First-principles data

PBEsol on HSE06 geometries predicts that the N–Sr complex (NO–SrHf) in monoclinic HfO2 (S = 1/2 center of charge +2 and roughly C1 symmetry, on the O site coordinated by 3 Hf at 2.08 Å on average) has a net spin magnetization summed over all Hf sites of 0.03 electrons, a net spin magnetization summed over all N sites of 0.61 electrons, a net spin magnetization summed over all O sites of 0.35 electrons and a net spin magnetization summed over all Sr sites of 0.00 electrons.

ωB97X-D3(BJ) predicts that the activated complex in the gas-phase protolytic reaction between NbCl5 and HBr that yields NbBrCl4 and HCl (singlet reaction channel) has a distance between the H and Cl atoms of the bond being made of 1.59 Å and a forming-bond H-Cl Mayer BO of 0.40.

r2SCAN+rVV10 gives H interstitial near the interface between h-BN and monolayer WSe2 (0.5 Å deep on the ML WSe2 side of interface 2, +1 charge state bonded to 1 N, -1 charge state bonded to 1 B) (remark: one site in one model; shallow levels aren't counted; includes a wider rearrangement of the stack) a q_stable at EF = EV(monolayer WSe2) of 1 e and a stable defect charge at EC − EF = 0 in 1L WSe2 of -1 e.

r2SCAN ΔSCF on r2SCAN+rVV10 geometries predicts that a surface O atom (bonded to H and 3 La; donating an H bond to O; 0.1 Å below the adsorbate-free surface's top heavy atom) beside the adsorbed product of the step O-H* + O-Hf(C5H5)(NMe2)2* → (O)2Hf(C5H5)(NMe2)* + HNMe2 (earlier: HfCp(NMe2)3 binds at O-H and loses NMe2 as HNMe2) on hydroxylated hexagonal La2O3(0001) (10.0 OH/nm²) (areal coverage of 0.83 per square nanometer) (remark: its lab check passed, but had no case like this; one of several forms of this termination; the surface is metastable, as it has a lower form; the product may have lower forms; a little less sure, as it converged slowly) has a binding energy Eb of the oxygen 1s level with respect to the vacuum level of the surface without adsorbates (calibrated to one measured line) of 533.96 eV.

PBEsol on r2SCAN geometries gives the recoil ejection of H from the surface of AlN(10-10) fully terminated with NH2 on the top Al atoms and H on the top N atoms, one per atom (PKA: outermost H with 1 H–N bond to the surface, direction: outward normal, cell: 0.93 nm², temperature: 0 K) (remark: not checked against measurements) an unrelaxed binding energy of H (cost of removal as a neutral atom, all atoms fixed) of 5.29 eV.

r2SCAN predicts that a Cl-for-O substitution (ClO) in baddeleyite (ZrO2) (O site with 3 Zr ligands, mean bond length 2.09 Å, net spin moment 0 μB when the charge is +3 and 1 μB when it is +2, metastable geometry at charge +2) (remark: it has rearranged away from the named sites; the same atoms are lower as another defect; one charge is never the lowest (negative U); one vibration describes it poorly; one charge would lose its carrier to a band; from an extrapolated curve; such barriers missed their lab check, and real ones can be far lower) has an Eb,n (classical, CC diagram, q = +3 before capture) of 0.11 eV and a Marcus electron-capture barrier, q = +3 of 0.31 eV.

rev-vdW-DF2 predicts that adsorbed cyclo-C(CH3)CH2CH2CH2CH on the (100) surface of iridium has a shortest C-Ir distance (adsorbate C, surface Ir) of 2.13 Å, a length of the longest C-C bond within the adsorbed species of 1.54 Å and a length of the longest C-H bond within the adsorbed species of 1.15 Å.

HSE06 predicts that a Mo-for-Al substitution (MoAl) in α-Al2O3 (space group R-3c) (charge 0, spin 3/2, about C3 symmetry, nucleus: Mo with 6 O at 2.03 to 2.08 Å, part of the defect and with the most spin) (remark: not checked against measurements) has a molybdenum-95 NQCC of -0.64 MHz and a ηQ of 0.00.

r2SCAN+rVV10 gives a free-standing α-Ga2O3(11-20) thin film (corundum, R-3c, 10 cation layers) (indices defined for lattice constants 5.0, 5.0, 13.4 Å, nothing adsorbed) (remark: not checked against measurements) an effective co-ordination number of cation layer 1, counting inwards from each face and averaging the two of 4.3, an effective co-ordination number of cation layer 2, counting inwards from each face and averaging the two of 5.4, an effective co-ordination number of cation layer 3, counting inwards from each face and averaging the two of 5.7, an effective co-ordination number of cation layer 4, counting inwards from each face and averaging the two of 5.7 and an effective co-ordination number of cation layer 5, counting inwards from each face and averaging the two of 5.7.

LAK + Landauer transport predicts that molybdenum at a Σ7 (321)[-111] symmetrical tilt grain boundary in face-centered cubic rhodium (substitutional at Rh site, 3.7 solute atoms/nm²) (remark: the same calculation in r2SCAN missed its lab check on pure metals' clean boundaries; the solute hardly binds there; the solute's site lies off the boundary plane; may not be converged) has an added area-specific resistance vs. the undoped boundary of 0.153 fΩ m², a specific resistance of 0.648 fΩ m², an average electron reflection coefficient of 60.1 % and an areal Landauer conductance of 0.9278 ×10¹⁵ S/m².

HSE06-D3(BJ)//r2SCAN+rVV10 predicts that the reaction Zr* + F* + Hhfac(g) → Zr(hfac)* + HF(g) at a top Zr atom (originally bonded to 6 F; already out on the surface, 6.4 Å from its lattice site) on fluorinated monoclinic ZrO2(-111), with 18.0 F per nm² (in a rebuilt form of the surface, 1.33 nm² cell) (remark: not checked against measurements; the surface has many rebuilt forms, and lower ones may exist; the surface is metastable, as it has a lower form) has a reaction energy of the ligand uptake step of -0.35 eV.

collision-limit rate theory on PW6B95-D3(BJ)//ωB97X-D3(BJ) gives the vapor-phase ligand metathesis of Sc(C2H5)2Br with Zn(C2H5)2 giving Sc(C2H5)3 and Zn(C2H5)Br (remark: not checked against measurements; no saddle was found, and the real rate may be far lower) a log10 of an upper limit on the rate constant (cm³ molecule⁻¹ s⁻¹) at 100 °C in the high-pressure limit of -18.8, a log10 of an upper limit on the rate constant (cm³ molecule⁻¹ s⁻¹) at 200 °C in the high-pressure limit of -16.7, a log10 of an upper limit on the rate constant (cm³ molecule⁻¹ s⁻¹) at 300 °C in the high-pressure limit of -15.4 and a log10 of an upper limit on the rate constant (cm³ molecule⁻¹ s⁻¹) at 400 °C in the high-pressure limit of -14.4.

r2SCAN with a full core hole predicts that the O atom (of those within 4 Å) whose 1s level changes most at an O vacancy (charge +2) in amorphous 2:1:3 indium-gallium-zinc oxide (remark: such values missed their lab check; a learned potential made the glass; some sites include a lasting rearrangement of the glass) has a standard deviation (1σ) of the O K-edge absorption centroid shift over 30 sites of 0.29 eV, a shift in the centre of gravity of the O K-edge absorption with respect to the same atom in the absence of the defect, mean across the 3 sites with 3 In and 1 Zn bonded neighbours of -0.25 eV, a mean change in the first moment of the O K-edge absorption spectrum of each atom on introducing the defect, over the 5 O atoms bonded to 1 In, 1 Ga and 2 Zn of -0.07 eV and a shift in the centre of gravity of the O K-edge absorption with respect to the same atom in the absence of the defect, mean across the 7 sites with 1 In and 3 Zn bonded neighbours of 0.06 eV.

HISS predicts that the S–Zr complex (SO–ZrSi) in alpha-quartz SiO2 (space group P3221) (net magnetization 1 μB (q = +3), 0 μB (q = +2), metastable geometry for q = +2) (remark: it has rearranged away from the named sites; an unsure charge correction; such values missed their lab check) has a structural relaxation energy of the q = +3 state from the atomic positions of the q = +2 state of 2.01 eV and a structural relaxation energy of the q = +2 state from the atomic positions of the q = +3 state of 1.52 eV.

HSE06 ΔSCF predicts that an O atom (bonded to 2 Si at 1.63 to 1.64 Å with an angle of 127°; 2.4 Å from the defect's centre; 2.3 Å into the amorphous SiO2 from the interface at the C face (000-1) of 4H-SiC) at an O vacancy (charge 0; 1.5 Å into the amorphous SiO2 from the interface at the C face (000-1) of 4H-SiC) in a stack of nitrided SiO2 on the polar faces of 4H-SiC (remark: atoms' shifts narrowly missed their lab check; one small model of the interface) has an O 1s binding energy shift relative to the average inside the defect-free amorphous SiO2 of -0.41 eV.

r2SCAN gives sulfur trapped by the nickel vacancy in Ni3 Si1 (space group Pm-3m) (11 Ni and 1 Si neighbouring S, after migration of one Si from its own sublattice to that of Ni, energy to create the vacancy included, S supplied by H2S liberating H2, Ni removed to a pure Ni reservoir) (remark: not checked against measurements) a solution energy E_sol excluding zero-point energy of 2.43 eV and a heat of solution with zero-point correction of 2.33 eV.